Within r²SCAN, boundary diffusion of the substitutional-Co/Ni-site-vacancy pair along the Σ3 (111) symmetric tilt boundary with [1-10] tilt axis in CsCl-type NiAl (remark: not checked against measurements) is found to have an E_seg relative to the same defect in bulk NiAl (negative = bound) of -0.32 eV.